Task: estimate the PBEsol ΔSCF on r²SCAN geometries result for a H interstitial in monoclinic hafnium oxide (charge +1, atom: O with 1 H at 0.98 Å and 3 Hf at 2.18 to 2.28 Å, 1.0 Å from the defect) (remark: such values missed their lab check; r2SCAN's shift here is over 25% off that measured for like bonds).
Answer: O 1s binding energy shift with respect to the corresponding site in the pristine bulk 2.35 eV and O 1s core-level binding energy shift relative to the average over O sites in the perfect crystal 2.11 eV

Task: estimate the PBEsol ΔSCF on HSE06 geometries result for an O atom (bonded to 3 Hf at 2.08 to 2.39 Å; 5.2 Å into the amorphous HfO2 from the SiO2/HfO2 interface nearest the channel's upper face) in a stack of HfO2/SiO2 on Si(110) (remark: atoms' shifts narrowly missed their lab check; one small model of the interface; includes this model's interface dipole).
Answer: O 1s core-level shift relative to the mean binding energy inside the amorphous SiO2 on the channel's top face -1.60 eV, oxygen 1s chemical shift excluding final-state screening, referred to the average photoemission line inside the amorphous SiO2 on the upper surface of the channel -0.23 eV and screening term in ΔEB(O 1s), with zero at the interior mean of the a-SiO2 film on the top surface of the channel -1.37 eV